compound, symmetry, method, average linear CTE at 300 K from full quasi-harmonic PBEsol calculations [10⁻⁶/K], magnitude ratio of negative to positive mode contributions to the CTE at 300 K (PBEsol) [%]
Zr5Si3C, "P6_3/mcm, hexagonal", PBEsol, 7.2, 0.0